wurtzite GaN, Cd_Ga-Cd_Ga complex, charge -1, spin 1/2, about Cs symmetry, nucleus: Ga with 4 N at 1.92 to 1.96 Å, 5.04 Å from the atom with the most spin, mean of 2 alike
functional: hybrid DFT (HSE06)
⁶⁹Ga quadrupole coupling constant: -6.71 MHz
asymmetry parameter η: 0.58
∫(ρ↑ − ρ↓) dV over the atom's Voronoi cell: 0.001 electrons
atomic d spin population ρ_d (PAW sphere): 0.001 electrons

amorphous GaZnO_x (Ga/Zn = 5/1), Ga atom (with a share of the trapped electrons; neighbours O at 1.86, 1.88 and 1.90 Å; nearest metal Ga at 2.43 Å; 1.55 Å from the defect) at an O vacancy holding one H (charge -1; as H on metal; the missing O was bonded to 3 Ga; nearest metals Ga at 1.5 Å, Ga at 1.5 Å, Ga at 1.8 Å, Ga at 3.3 Å and Ga at 3.5 Å)
functional: HSE06 ΔSCF on r2SCAN geometries
remark: not checked against measurements; a learned potential made the glass; metals trap two of the electrons; without the cell's charged background, about 0.2 eV higher per unit of positive charge
Ga 2p core-level binding energy shift relative to the Ga average in the defect-free film: -0.32 eV